DFT results

With r2SCAN meta-GGA, we obtain for the (100) face of BaRu2O6 [Pbam] (film 12.0 angstroms in thickness) a work function of 4.7 eV.

With r2SCAN meta-GGA, we obtain for a neutral Ti-on-In antisite in Ti3In [Pm-3n] (32-atom cell) a mean outward shift of the defect site's first shell of neighbours of -0.088 Å and a largest shift of a host atom of 0.108 Å.

With AM05, we obtain for Mg4RhNi [I422] a density of states within about 0.4 eV of the Fermi level of 0.466 states/eV per atom.

Calculations on a neutral Ge vacancy (site 1 of 3) in SnGe [P21] (24-atom cell) with DFT (PBEsol) yield a mean outward shift of the defect site's first shell of neighbours of -0.162 Å and a largest shift of a host atom of 0.949 Å.